Compound; Symmetry; Theory; Remark; Result
Cd3ZnSe4; Cm; PBEsol; -; "harmonic mean of the directional hole effective masses 0.192 m_0; GH 17.15 GPa; VRH-averaged elastic modulus E 46.53 GPa; νH 0.356; polycrystalline longitudinal sound velocity 3.703 km s⁻¹; S-wave velocity of the polycrystalline material 1.749 km s⁻¹"
CdZn6S7; R3m; PBEsol; -; "harmonic mean of the directional hole effective masses 0.555 m_0; GH 30.92 GPa; VRH-averaged elastic modulus E 81.59 GPa; C11 123.1 GPa; C12 52.87 GPa"
KAgMgSeS; P-1; r²SCAN+D3(BJ); doubtful; harmonic mean of the directional hole effective masses 0.716 m_0
Ba3Mg3Sb2AsH3; R3; r²SCAN+D3(BJ); -; harmonic mean of the directional hole effective masses 0.619 m_0
ScAuO2; R-3m; r²SCAN; -; harmonic mean of the directional hole effective masses 0.414 m_0
GdRhH6; R-3m; PBEsol; -; "harmonic mean of the directional hole effective masses 0.203 m_0; GH 50.03 GPa; VRH-averaged elastic modulus E 124.3 GPa; C11 166.6 GPa; C12 44.76 GPa; C13 46.53 GPa"
SrSi4O9; P-6c2; r²SCAN; -; "harmonic mean of the directional hole effective masses 2.001 m_0; highest Γ-point phonon frequency of the simulation cell 1180 cm^-1"
LuBiO2S; P3m1; PBEsol; -; "harmonic mean of the directional hole effective masses 0.601 m_0; GH 55.21 GPa; VRH-averaged elastic modulus E 143.6 GPa; C11 179.0 GPa; C12 90.27 GPa"
CdHe2SnF6; Fm-3m; HSE06; doubtful; harmonic mean of the directional hole effective masses 0.954 m_0
In4SeS5; Cm; rVV10; -; "harmonic mean of the directional hole effective masses 0.691 m_0; highest Γ-point phonon frequency of the simulation cell 293.3 cm^-1; energy of mixing ΔE_mix (reference states: In2S3 and In2Se3, both in space group Cm) 3.694 meV/atom"
CsRb2KH4; P4/mmm; r²SCAN; -; "harmonic mean of the directional hole effective masses 0.825 m_0; highest Γ-point phonon frequency of the simulation cell 642.2 cm^-1"
Cs3TlIn2O6; C2/m; LDA; doubtful; harmonic mean of the directional hole effective masses 1.736 m_0
CsKCa2As2; P4mm; TASK; -; harmonic mean of the directional hole effective masses 1.064 m_0
AuNCO; Cmcm; vdW-DF2; doubtful; harmonic mean of the directional hole effective masses 1.021 m_0
GaBr2I; C2/m; rVV10; doubtful; harmonic mean of the directional hole effective masses 4.750 m_0
NaAlMo2O8; P-3m1; r²SCAN; doubtful; harmonic mean of the directional hole effective masses 2.438 m_0